Calculated properties

Compound & Space group & Case & Functional & Remark & a$_{iso}$(¹⁷O) [MHz] & A$_{dip}$(¹⁷O) (A∥ = A$_{iso}$ + 2A_dip) [MHz] \\
\hline
HfO2 & Pca21 & La on Hf's site, charge +2, spin 3/2, about C1 symmetry, nucleus: O with 2 Hf at 2.09 to 2.10 Å, 1 O at 2.26 Å and 1 La at 2.44 Å, 4.39 Å from the atom with the most spin & r2SCAN on HSE06 geometries & a lower, rearranged state exists; the ground state is unsure; the defect's images may have set the spin's place; the electron may be partly the host's own; in a test radical the isotropic part was over 25% off the all-electron value & -24.8 & -22.5 \\